Simulation summary

Sc-Co-Cu compound Sc₄Co₂Cu (R3̄m), (101̄1) facet, d_slab = 11.2 Å by r2SCAN+rVV10 → average DOS within approximately ±0.2 eV of the Fermi level 0.767 states/eV per atom
Ag-Zn-Ga compound Ag₃Zn₃Ga₂ (C2/m), (010) facet, d_slab = 5.1 Å by DFT-PBEsol → average DOS within approximately ±0.2 eV of the Fermi level 0.337 states/eV per atom
Ta-Ag compound Ta₃Ag₂ (I4/mmm), (110) facet, d_slab = 9.5 Å by HISS → average DOS within approximately ±0.2 eV of the Fermi level 0.504 states/eV per atom
tantalum vanadium carbide (TaV₅C₄), thin (100)-oriented layer, thickness: approx. 12 Å, indexing: ordered cell, substitution: W for outermost V by HISS+SOC → average DOS within approximately ±0.2 eV of the Fermi level 0.345 states/eV per atom